Simulation summary

With r2SCAN+rVV10, we obtain for SnGeBi2Te5 (No. 160) (+0.8% uniaxial deformation along [1-100]) a lowest zone-centre optic mode frequency (negative when imaginary) of 24.26 cm⁻¹.
With HSE06+D3(BJ), we obtain for CH2N4 (No. 1) (P = 2 GPa) a lowest zone-centre optic mode frequency (negative when imaginary) of 146.6 cm⁻¹.
Calculations on Ti3S2Te4 (P3m1) (at 2 GPa) with rVV10 yield a lowest zone-centre optic mode frequency (negative when imaginary) of 26.10 cm⁻¹.
With r2SCAN meta-GGA, we obtain for BaSeWO6 (No. 143) a lowest zone-centre optic mode frequency (negative when imaginary) of 65.52 cm⁻¹, a mean electronic dielectric constant ε∞ of 3.469, an isotropically averaged refractive index n(λ → ∞) of 1.863 and a ne − no of -0.282.
Calculations on ordered Ga0.5Al0.5P (No. 156) with GGA-PBEsol yield a lowest zone-centre optic mode frequency (negative when imaginary) of 86.48 cm⁻¹, a directionally averaged lattice thermal conductivity κL at 300 K of 49.28 W m⁻¹ K⁻¹, a κph(300 K) perpendicular to the c axis of 52.56 W m⁻¹ K⁻¹, a lattice thermal conductivity κL along c at 300 K of 42.71 W m⁻¹ K⁻¹ and a directionally averaged lattice thermal conductivity at 300 K without isotope scattering of 50.37 W m⁻¹ K⁻¹.
With PET-MAD-S 1.6 (machine-learned potential), we obtain for Cs2PbCl2At2 (No. 139) (P = 3 GPa) a lowest zone-centre optic mode frequency (negative when imaginary) of 21.74 cm⁻¹.
Calculations on InB5P3Sb3 (No. 156) with r2SCAN meta-GGA yield a lowest zone-centre optic mode frequency (negative when imaginary) of 25.52 cm⁻¹.
With MACE-MPA-0 (machine-learned potential), we obtain for BaZn2Ni (R-3m) a lowest zone-centre optic mode frequency (negative when imaginary) of 44.52 cm⁻¹.
Calculations on CuAuSn (No. 139) (+4.5% uniaxial deformation along [110]) with HSE06 hybrid DFT yield a lowest zone-centre optic mode frequency (negative when imaginary) of 31.53 cm⁻¹.
Calculations on CoNi5 (No. 123) with EAM (force field) yield a lowest zone-centre optic mode frequency (negative when imaginary) of 109.7 cm⁻¹.
With PET-OMat-S (machine-learned potential), we obtain for ZrTiPd (No. 129) (remark: doubtful: it relaxed to a cell whose proportions differ from the given one's by over 8%) a lowest zone-centre optic mode frequency (negative when imaginary) of 71.85 cm⁻¹.
Calculations on Sr2NiCuP2 (No. 187) with HISS yield a lowest zone-centre optic mode frequency (negative when imaginary) of 95.67 cm⁻¹.
Calculations on Lu2PdAg (No. 123) (fixed Sc2PdAg cell) with GGA-PBEsol yield a lowest zone-centre optic mode frequency (negative when imaginary) of 85.35 cm⁻¹.
With GGA-PBEsol, we obtain for Sr2Cu3Al (No. 8) a lowest zone-centre optic mode frequency (negative when imaginary) of 57.23 cm⁻¹, a dimensionless electron–phonon coupling λel-ph of 0.420 and an electron mean free path (EMFP) at 300 K of 4.709 nm.
Calculations on CF5NS2 (No. 2) (P = 4 GPa) with HSE06+D3(BJ) yield a lowest zone-centre optic mode frequency (negative when imaginary) of 55.51 cm⁻¹.
Calculations on LiSn2I5 (C2) (-1% uniaxial strain along [100]) with r2SCAN meta-GGA yield a lowest zone-centre optic mode frequency (negative when imaginary) of 27.42 cm⁻¹, a mean electronic dielectric constant ε∞ of 6.879 and an isotropically averaged refractive index n(λ → ∞) of 2.623.
With HSE12, we obtain for Ca2CdNSb (No. 123) a lowest zone-centre optic mode frequency (negative when imaginary) of 35.27 cm⁻¹.
Calculations on NbAl3 (Pm-3m) with SevenNet-l3i5 (machine-learned potential) yield a lowest zone-centre optic mode frequency (negative when imaginary) of 166.5 cm⁻¹.
Calculations on ordered Zn0.8Hg0.2Se0.2Te0.8 (No. 82) with Stillinger-Weber (force field) yield a lowest zone-centre optic mode frequency (negative when imaginary) of 71.58 cm⁻¹.
Calculations on YOBr (No. 129) (fixed LaOBr cell) with GGA-PBEsol yield a lowest zone-centre optic mode frequency (negative when imaginary) of 30.57 cm⁻¹, a mean electronic dielectric constant ε∞ of 4.588, an isotropically averaged refractive index n(λ → ∞) of 2.142 and a ne − no of -0.106.
Calculations on K5AuCl4 (No. 12) with PET-OMAD-S (machine-learned potential) yield a lowest zone-centre optic mode frequency (negative when imaginary) of 37.80 cm⁻¹.
With HSE06 hybrid DFT, we obtain for Cu2O (No. 224) ([110], [001] shear strain component = +4.5%) a lowest zone-centre optic mode frequency (negative when imaginary) of 90.16 cm⁻¹.
Calculations on ordered Sn0.75Ge0.25O2 (No. 47) with rigid-ion Morse (force field) yield a lowest zone-centre optic mode frequency (negative when imaginary) of 105.2 cm⁻¹.
Calculations on V3Mo (No. 63) with MACE-MPA-0 (machine-learned potential) yield a lowest zone-centre optic mode frequency (negative when imaginary) of 176.6 cm⁻¹.